{"formula": "Ta on W's site beside an adatom of H in free-standing monolayer 2H-WS2", "xc": "r2SCAN+rVV10 + SOC", "remark": "the same atoms are lower as another defect; such values missed their lab check", "ε(1−/0) − E_v [eV]": 1.85, "E_c − ε(1−/0) [eV]": -0.14, "charge-state transition energy E(0/-1) on the absolute vacuum scale [eV]": -3.87}
{"formula": "TiN(100) (clean surface)", "case": "reaction [C2H5O]* + Ru(tmm)(CO)3 → [C2H5O]Ru(tmm)(CO)2* + CO (Ru(tmm)(CO)3 = tricarbonyl(trimethylenemethane)ruthenium) at a full inhibitor layer of ethanol (bound by EtOH → C2H5O* + ½ H2; 6.7 per nm²), less one molecule per cell,, surface cell area 1.78 nm²", "xc": "rev-vdW-DF2//r2SCAN+rVV10", "remark": "not checked against measurements; from a constrained structure, not a true saddle", "ΔE‡ relative to the separated reactants [eV]": 3.52, "activation barrier relative to the adsorbed state [eV]": 4.02}
{"formula": "[CaF(H₂O)₇]+ in water", "case": "CN 8 dodecahedron, mult. = 1", "xc": "B3LYP-D4/C-PCM with no outer waters", "bond distance d(O–H) for the H with the most positive atomic charge [angstrom]": 0.969, "zero-point energy (ZPE) [kJ mol⁻¹]": 438.2, "CN(Ca)": 8}
{"formula": "pristine RuAl (110) facet", "case": "O atom (bonded to H and C, and to Al of the surface; donating an H bond to O) of intact adsorbed acetylacetone (enol), θ = 1.00 nm⁻²", "xc": "r2SCAN ΔSCF on r2SCAN+rVV10 geometries", "remark": "its lab check passed, but had no case like this", "O 1s BE (vs. E_F, one-point calibration to experiment) [eV]": 532.56}